* Sn2BeSi2O7(001) surface in No. 113: DFT-r2SCAN E_ads(H2O) -0.37 eV